DFT results

Calculations on a neutral N interstitial defect in cubic YPt2 (space group Fd-3m) (24 atoms per supercell) with LDA yield a density of states within about 0.4 eV of the Fermi level of 0.566 states/eV per atom.

Calculations on Co2NiSi6 (space group P-3m1) with SCAN yield a density of states within about 0.4 eV of the Fermi level of 0.222 states/eV per atom.

Calculations on SnC2Si5 (space group Amm2) with PBEsol (remark: doubtful: the average over energy may be far from the value at the Fermi level itself, and can even change the other way) yield a density of states within about 0.4 eV of the Fermi level of 0.216 states/eV per atom.

With PBE, we obtain for a Pb-on-Ga substitution in trigonal GaInAsSb (space group P3m1) (1/9 substitution) a density of states within about 0.4 eV of the Fermi level of 0.190 states/eV per atom.

Calculations on orthorhombic Sn3Ag12Sb (space group Pmm2) with r²SCAN+D3(BJ) yield a density of states within about 0.4 eV of the Fermi level of 0.252 states/eV per atom.

Calculations on a neutral Si vacancy (site 1 of 3) in trigonal MoSi3C4 (space group P3m1) (32 atoms per supercell) with GFN1-xTB (tight binding) yield a density of states within about 0.4 eV of the Fermi level of 0.487 states/eV per atom.

With LDA, we obtain for a Se-on-B substitution in rhombohedral TiHfBN (space group R3m) (Se doping level: 25%) a density of states within about 0.4 eV of the Fermi level of 0.379 states/eV per atom.

Calculations on a neutral Sn vacancy in a sheet of Sn2TaS5Se (36 atoms per supercell) with r2SCAN yield a density of states within about 0.4 eV of the Fermi level of 0.073 states/eV per atom.

Calculations on B2 CuSc with r2SCAN yield a density of states within about 0.4 eV of the Fermi level of 0.699 states/eV per atom.

Calculations on tetragonal RhLaGe3 (space group I4mm) with rSCAN yield a density of states within about 0.4 eV of the Fermi level of 0.319 states/eV per atom.

Calculations on a neutral H interstitial in Y3Au2 (space group P4/mbm) (30-atom cell) with r2SCAN yield a density of states within about 0.4 eV of the Fermi level of 0.971 states/eV per atom.

Calculations on neutral Pt on the Ga site (5-fold site) in tetragonal Ga3PtY (space group I-4m2) (25 atoms per supercell) with LDA yield a density of states within about 0.4 eV of the Fermi level of 0.432 states/eV per atom.